| Crystal | Space group | Functional | Result |
|---|---|---|---|
| Pt4Pb | I4/m | PET-MAD-S 1.6 (machine-learned potential) | elastic constant C44 39.74 GPa; Poisson's ratio (Hill average) 0.420; longitudinal speed of sound in a polycrystal 3.284 km/s; transverse speed of sound in a polycrystal 1.219 km/s; elastic Debye temperature 160.3 K |
| In5GaP4Sb2 | P3m1 | PET-MAD-S 1.6 (machine-learned potential) | elastic constant C44 24.36 GPa; Poisson's ratio (Hill average) 0.295; Vickers hardness (empirical estimate) 4.037 GPa; longitudinal speed of sound in a polycrystal 4.259 km/s; transverse speed of sound in a polycrystal 2.296 km/s; elastic Debye temperature 252.5 K |
| Pt3Ni2Cu | No. 123 | PET-OMat-S (machine-learned potential) | elastic constant C44 96.31 GPa; Poisson's ratio (Hill average) 0.334; longitudinal speed of sound in a polycrystal 4.391 km/s; transverse speed of sound in a polycrystal 2.193 km/s; elastic Debye temperature 307.8 K |
| Ni3Zn3Al | R-3m | DFT (PBEsol) | elastic constant C44 43.37 GPa; Poisson's ratio (Hill average) 0.341; longitudinal speed of sound in a polycrystal 5.385 km/s; transverse speed of sound in a polycrystal 2.648 km/s; elastic Debye temperature 378.4 K |
| Ba2SrCaSb2 | No. 115 | HISS | elastic constant C44 7.49 GPa; Poisson's ratio (Hill average) 0.300; longitudinal speed of sound in a polycrystal 3.117 km/s; transverse speed of sound in a polycrystal 1.666 km/s; elastic Debye temperature 163.2 K |
| RbSnInCl6 | No. 149 | DFT (PBEsol) | elastic constant C44 5.81 GPa; Poisson's ratio (Hill average) 0.373; longitudinal speed of sound in a polycrystal 2.481 km/s; transverse speed of sound in a polycrystal 1.116 km/s; elastic Debye temperature 116.5 K |
| TaNbAu | P4/nmm | PET-MAD-S 1.6 (machine-learned potential) | elastic constant C44 57.22 GPa; Poisson's ratio (Hill average) 0.361; longitudinal speed of sound in a polycrystal 3.852 km/s; transverse speed of sound in a polycrystal 1.794 km/s; elastic Debye temperature 230.5 K |
| ScZn2Ge | No. 123 | PET-MAD-S 1.6 (machine-learned potential) | elastic constant C44 44.32 GPa; Poisson's ratio (Hill average) 0.286; longitudinal speed of sound in a polycrystal 4.806 km/s; transverse speed of sound in a polycrystal 2.630 km/s; elastic Debye temperature 343.5 K |